r2SCAN gives AlB2-type BaGa₂ in P6/mmm, hexagonal a λe-ph of 0.50, a partial λ of the lowest three phonon branches relative to λ_tot of 53 %, a Tc of 0.79 K, a superconducting critical temperature Tc (anisotropic calculation) of 1.0 K, a superconducting transition temperature from the McMillan formula of 0.91 K and a superconducting transition temperature from the Allen–Dynes formula of 0.93 K.
r2SCAN+rVV10 gives Ba₂OP₂Sr₂ in I4/mmm, tetragonal (calculated at 300 K) a median mean free path of heat carriers of 16 nm, a median velocity of the phonons responsible for heat conduction of 2.3 km s⁻¹ and a median phonon scattering time for heat-carrying modes of 7.0 ps.
r2SCAN gives CaGa₂Ni₃ in P6/mmm, hexagonal a Drude plasma energy of 4.9 eV, an rms Fermi velocity √⟨v_F²⟩ of 0.69 ×10⁶ m/s, a total density of states at EF (spin up + spin down) of 0.29 per eV per atom, a λe-ph of 0.23, a transport e-ph coupling strength (λtr) of 0.25 and a median phonon energy weighted by α_tr²F(ω)/ω of 14 meV.
r2SCAN gives yttrium orthoborate in R3̄c, rhombohedral (calculated at 600 K) a cutoff frequency for 50% of the phonon heat transport of 83 cm^-1 and a cutoff frequency for 90% of the phonon heat transport of 224 cm^-1.
r2SCAN gives sternbergite (AgFe₂S₃) in Cmce, orthorhombic (calculated at 300 K) a median group velocity of heat-carrying phonons along the direction of highest thermal conductivity of 1.8 km s⁻¹ and a median phonon scattering time for heat-carrying modes in the direction of best heat conduction of 22 ps.
r2SCAN + spin-orbit coupling predicts that conduction-band electrons in LaO₂TeY in I4mm, tetragonal has a Seebeck coefficient S at T = 900 K and doping concentration 1e+18 cm⁻³ of -779 μV/K, a Seebeck coefficient S at T = 900 K and doping concentration 1e+19 cm⁻³ of -581 μV/K, a Seebeck coefficient S at T = 900 K and doping concentration 1e+20 cm⁻³ of -382 μV/K and a Seebeck coefficient S at T = 900 K and doping concentration 1e+21 cm⁻³ of -177 μV/K.
r2SCAN + spin-orbit coupling predicts that holes in the valence band of AlCaF₆In in P312, trigonal has a Seebeck coefficient S at T = 900 K and doping concentration 1e+18 cm⁻³ of 792 μV/K, a Seebeck coefficient S at T = 900 K and doping concentration 1e+19 cm⁻³ of 593 μV/K, a Seebeck coefficient S at T = 900 K and doping concentration 1e+20 cm⁻³ of 395 μV/K and a Seebeck coefficient S at T = 900 K and doping concentration 1e+21 cm⁻³ of 200 μV/K.
r2SCAN and r2SCAN+rVV10 gives C4H6FKN2O6S in P-1 an ε∞ of 2.46, a lattice contribution to the static dielectric constant of 2.03, a refractive index n of 1.57, an optical birefringence of 0.123, a R (below Eg) of 0.049 and an electronic polarizability volume of 16.5 Å³ per formula unit.